Computed values

ZnTa4Ge (space group P4/mcc, no. 124) was studied in r2SCAN meta-GGA, where its compression modulus equals 208 GPa. Ni9CuAl2 (space group P4/mmm) was studied in r2SCAN meta-GGA, where its compression modulus equals 203 GPa. Within r²SCAN+rVV10, GdCl3·6H2O (space group P2/c, no. 13) is found to have a compression modulus of 27 GPa. Within r2SCAN meta-GGA, Ba7BiB6O18 (space group R-3, no. 148) is found to have a compression modulus of 63 GPa. Within r2SCAN meta-GGA, ordered Hf2Se0.5S0.5 (space group P-6m2, no. 187) is found to have a compression modulus of 132 GPa. Within r2SCAN meta-GGA, B32 CdLi is found to have a compression modulus of 40 GPa. Pd3Zr (space group P63/mmc, no. 194) was studied in r2SCAN meta-GGA, where its compression modulus equals 185 GPa. AuNiSc2 (space group P4/mmm, no. 123) was studied in r2SCAN meta-GGA, where its compression modulus equals 116 GPa. Within r²SCAN+rVV10, SbTeO3Cl (space group Pnma, no. 62) is found to have a compression modulus of 35 GPa. Within r2SCAN meta-GGA, Zn2PtMg (space group I4/mmm, no. 139) is found to have a compression modulus of 125 GPa. Within r2SCAN meta-GGA, InCu2Ho2 (space group P4/mbm, no. 127) is found to have a compression modulus of 81 GPa. Within r2SCAN meta-GGA, Mg2Cu2Zn (space group C2/c) is found to have a compression modulus of 74 GPa.